[LDA] AlGaN2 (space group P3m1), +1.6% biaxial strain in the (0001) plane: mean atomic volume = 11.0 Å^3/atom
[PET-OMAD-S (machine-learned potential)] InScBN3 (space group P-3m1): mean atomic volume = 9.7 Å^3/atom